First-principles data

Compound & Space group & Functional & Result \\
\hline
KNa2P (potassium sodium phosphide) & #59 & PET-OMat-S (machine-learned potential) & enthalpy of formation -0.3 eV/atom \\
La2CdAl7 intermetallic & #99 & hybrid DFT (HSE06) & lowest ω_opt(Γ) (< 0 if imaginary) 30.48 cm^-1 \\